Formula, Space group, System, Functional, Result
NbAu2, P6/mmm, -, mBEEF, DOS near EF (about ±0.4 eV) 0.319 states/eV per atom
Zr4NiCu, P4/mcc, "neutral Zr vacancy, 24-atom cell", r2SCAN+SOC, DOS near EF (about ±0.4 eV) 1.064 states/eV per atom
Hf3CuZn8, Cm, -, optB88-vdW, DOS near EF (about ±0.4 eV) 0.602 states/eV per atom
CaPtN, P4_2/mmc, "point defect V_N[0], supercell size: 24 atoms", OFR2, DOS near EF (about ±0.4 eV) 0.296 states/eV per atom
La2AlSi, Amm2, "neutral La vacancy (next to 3 Al and 4 Si), 48-atom cell", r2SCAN+SOC, DOS near EF (about ±0.4 eV) 0.760 states/eV per atom
Ruddlesden-Popper K3Cu2F7, -, "point defect V_K[0] (12-fold site), supercell size: 24 atoms", LDA, DOS near EF (about ±0.4 eV) 0.313 states/eV per atom; cell spin magnetic moment 0.002 μB; maximum local spin moment 0.000 μB
WPd9Zn2, P4/mmm, "point defect In_Pd (site 2 of 4), 1 of 36 replaced", r2SCAN, DOS near EF (about ±0.4 eV) 0.524 states/eV per atom
ordered InP0.5Sb0.5, P-1, -, LDA, DOS near EF (about ±0.4 eV) 0.331 states/eV per atom
TaNb2W3C3, P3m1, "point defect V_W[0] (site 1 of 3), supercell size: 36 atoms", PBEsol, DOS near EF (about ±0.4 eV) 0.399 states/eV per atom
ordered Ba0.5Sr0.5Zn, P4/mmm, "point defect V_Ba[0], supercell size: 32 atoms", PBEsol, DOS near EF (about ±0.4 eV) 0.795 states/eV per atom
Hf2GaN, R-3m, "point defect Ta_Hf, 1 of 14 replaced", r2SCAN+rVV10+SOC, DOS near EF (about ±0.4 eV) 0.333 states/eV per atom
MgAgZn2, I4/mmm, -, r2SCAN, DOS near EF (about ±0.4 eV) 0.251 states/eV per atom